[DFT (r2SCAN)] Mg2TaAlB8 (P6/mmm): theoretical E_gap = 0.00 eV
[hybrid DFT (HSE06)] Li2TeO4 (P4122): theoretical E_gap = 4.43 eV
[hybrid DFT (HSE06)] Rb2GeS3 (C2/m): theoretical E_gap = 3.44 eV
[hybrid DFT (HSE06)] Li2CdSnS4 (Pmn21): theoretical E_gap = 3.07 eV [lab value: band gap = 3.26 eV (orthorhombic)]
[r2SCAN+rVV10] In3AsS2 (Immm): theoretical E_gap = 0.00 eV
[hybrid DFT (HSE06)] aluminate sodalite Ca4Al6O12S: theoretical E_gap = 4.95 eV
[DD-RSH-CAM with spin-orbit coupling] ZnIn4P4S (R3m): theoretical E_gap = 1.39 eV
[hybrid DFT (HSE06)] Ca9Pb3O2 (P-3m1): theoretical E_gap = 0.63 eV
[hybrid DFT (HSE06)] AgHgSI (P2_12_12_1): theoretical E_gap = 2.56 eV
[HSE06 with spin-orbit coupling] chalcopyrite LiGaTe2: theoretical E_gap = 2.22 eV [lab value: band gap = 2.31 eV (chalcopyrite)]
[hybrid DFT (HSE06)] NaSrInWO6 (F-43m): theoretical E_gap = 4.68 eV
[hybrid DFT (HSE06)] InGa2N3 (Cmc21): theoretical E_gap = 2.20 eV